IrNi3Se8, neutral point defect V_Se (next to 3 Ni) in a sheet, supercell size: 36 atoms by r2SCAN+SOC (remark: doubtful) → WF 5.4 eV
Fe4Pt (I4/m, tetragonal) by PBEsol+DMFT → maximum long-time d-shell magnetic moment in the paramagnetic phase 2.274 μB, maximum equal-time d-shell moment 2.612 μB
Mg6AgAl (100) surface (I4/mmm, tetragonal), slab thickness = 11.2 Å by SG4 → density of states within about 0.2 eV of the Fermi energy 0.424 states/eV per atom
CaMgP (I4/mmm) by DFT-PBEsol → formation enthalpy -0.9 eV atom⁻¹
BaCaMg (C2/m), Zr substituting for Ca, 1 in 12 by r2SCAN+D3(BJ)+SOC (remark: doubtful: it includes the strain energy of another functional's geometry) → substitution energy E_sub 1.7 eV
CsKLu2P2O (I4mm) by DFT-HSE06 → calculated band gap 1.0 eV
4H(b)-TaSe2, point defect Te_Se (site 1 of 2), 1 out of 24 by BEEF-vdW (remark: doubtful: it includes the strain energy of another functional's geometry) → substitution energy E_sub 0.8 eV
Mg2C3 (C2/m, monoclinic), point defect B_C (5-fold site), 1 out of 36 by DFT-r2SCAN → lattice parameter a 4.750 Å, cell parameter along the b axis 4.706 Å, c-axis lattice parameter 5.056 Å, average nearest-neighbor distance at the doped site 1.418 Å, ΔV/V (per-atom volumes) 0.968 %
ordered MoS0.6Se1.4 (Cm, monoclinic), 2D form, thickness of 2 layers by DFT-r2SCAN → hole effective mass mh* harmonically averaged over directions 1.249 m0
ordered Mg2Si0.5Ge0.5O4 (F-43m, cubic) by HSE06+BSE → refractive index at 589 nm including excitonic effects 1.785
ordered Mg0.2Hg0.8Se0.8Te0.2 (I-4m2, tetragonal) by DFT-HSE06 → calculated band gap 0.2 eV
NaAlF4 (Cmcm, orthorhombic) by vdW-DF-cx → calculated band gap 7.0 eV